Si, interstitial Hf atom (Hf_i), charge +1, spin 3/2, about Td symmetry, nucleus: Si with 4 Si at 2.35 to 2.36 Å, 6.1 Å from the atom with the most spin, mean of 24 alike / PBEsol on HSE06 geometries (remark: the isotropic part lacks core polarization) / ²⁹Si Fermi contact term: -2.26 MHz / anisotropic ²⁹Si hyperfine constant b (A∥ = a + 2b): -0.33 MHz